Sb2S3 in P2_1/m; LDA; mh* (harmonic average over directions): 0.552 m0
palladium telluride PdTe4 in P-1, neutral Pd vacancy defect, 30-atom simulation cell, Pd-rich chemical potentials; rVV10; formation energy E_f: 1.59 eV
Ir-Co-Ga compound IrCoGa2 in P4/mmm; PBEsol; density of states within about 0.4 eV of the Fermi energy: 0.431 states/eV per atom; spin polarization around the Fermi energy: 4.93 %; largest local magnetic moment (spin contribution): 0.284 μB
manganese cobalt germanide MnCo5Ge3 in P6_3/mcm, Ni dopant on a Co site (11-fold site), 1 out of 20; r2SCAN (remark: not the ground state; doubtful: the cells may differ in a second way, such as a distortion that only some of them made, so their differences needn't come from the stated change); c-axis length: 5.026 angstrom; relative change in volume per atom: 0.737 %
Sn6GaBi in P4/mmm; PBEsol+D3; density of states within about 0.4 eV of the Fermi energy: 0.563 states/eV per atom
Mg-Cu-In compound Mg4CuIn in C2/c; r2SCAN+SOC (remark: doubtful: it includes the strain energy of another functional's geometry); ΔEf: -0.09 eV atom⁻¹
ordered InTe0.5Se0.5 in P6_3mc, freestanding sheet, 2 layers thick; r2SCAN; computed direct band gap: 1.228 eV
Zr4CN3(110) slab in P4/mmm, 6.9 Å thin film; HSE06; workfunction: 2.31 eV
Co-Pt-Ni compound CoPt3Ni2 in C2/m; HSE06; magnetic moment per atom: 0.90 μB per atom
tantalum niobium tungsten sulfide TaNb2WS8 in Imm2; r2SCAN+D3(BJ); atomic volume: 19.1 Å3/atom
GeSi11 in C222, Sb dopant on a Ge site, 1 out of 4; AM05; computed largest energy gap near the Fermi level: 0.457 eV; computed energy gap between occupied and unoccupied states: 0.000 eV
Ba-Sr-Pd-Al compound BaSrPdAl in R3m; HSE06; density of states within about 0.2 eV of the Fermi energy: 0.798 states/eV per atom; avg. Fermi velocity vF: 3.910 10⁵ m/s
Cu-Sn compound CuSn2 in Fm-3m, (110) facet, 11.3 Å thin film; r2SCAN; surface energy per unit area: 0.54 J m⁻²
Nb2CSSe, neutral Se vacancy defect in a sheet, 35-atom simulation cell, with respect to the elemental phases; r2SCAN; formation energy E_f: 1.64 eV
La-Pt-Au-Al compound LaPtAuAl5 in Imm2; r2SCAN; a-axis length: 4.162 angstrom; b-axis lattice constant: 7.302 angstrom; c-axis length: 9.958 angstrom
BeZn2SeTe2 in P3m1, (11-20) surface, 8.2 Å film; PBEsol; surface energy per unit area: 0.35 J m⁻²
calcium palladium tin germanide CaPdSnGe in Cmc2_1; r2SCAN; density of states within about 0.4 eV of the Fermi energy: 0.328 states/eV per atom; energy relative to the composition-weighted average of CaPdSn2 and CaPdGe2 in their Cmcm forms: 17.29 meV/atom
TaMnGa2 in P4/mmm; PBEsol+DMFT; largest paramagnetic-state d-shell local moment at long times: 3.092 μB; largest instantaneous d-shell magnetic moment: 3.336 μB
TaMo3CN3 in P3m1, neutral N vacancy defect (site 1 of 3), supercell of 32 atoms; PBEsol; density of states within about 0.4 eV of the Fermi energy: 0.347 states/eV per atom
rubidium sodium manganese hydride Rb2NaMnH6 in P-3m1, (11-20) facet, 5.9 Å thin film; HSE06; surface energy per unit area: 0.24 J m⁻²
BeAg2SnTe2S2 in C2; SCAN (remark: doubtful: it includes the strain energy of another functional's geometry); energy relative to the composition-weighted average of BeAg2SnS4 and BeAg2SnTe4 in their I-4 forms: 33.34 meV/atom
lithium scandium palladium germanide LiScPdGe in F-43m, (110) facet, 4.4 Å thin film; PBEsol; surface energy per unit area: 1.31 J m⁻²
Hf4TiSSe9 in Cm, freestanding sheet, thickness 1 layer; HSE06+D3; computed direct band gap: 1.005 eV
layered LiNbO2, Na dopant on a Nb site, 1 out of 8; HISS (remark: doubtful: the step to a band edge, which was taken from another method's bands, may not hold here); computed energy gap between occupied and unoccupied states: 0.125 eV